Simulation summary

| Compound | Space group | Case | Functional | Remark | Result |
|---|---|---|---|---|---|
| Al3Ni5 | Cmmm, No. 65 | Al_Ni–V_Ni defect complex, in the setting with a < b | r2SCAN | this method missed its lab check on diffusion in compounds | c-axis migration barrier 2.02 eV; Q∥c (formation plus migration), stoichiometric crystal at 300 °C 3.46 eV; c-direction migration barrier E_m (reference: lowest metastable intermediate on the path) 1.96 eV |
| amorphous InGaZnO4 with a low mass density of 5.24 g cm⁻³ | - | O atom (bonded to 1 Ga and 2 Zn; 3.07 Å from the defect) at an O vacancy (charge 0; the missing O was bonded to 1 Ga and 3 Zn; nearest metals Ga at 1.6 Å, Zn at 1.7 Å, Zn at 2.5 Å, Zn at 2.6 Å and Zn at 3.7 Å) | LAK on r²SCAN geometries | such values missed their lab check; a learned potential made the glass | ¹⁷O NMR quadrupolar coupling parameter C_Q 5.02 MHz |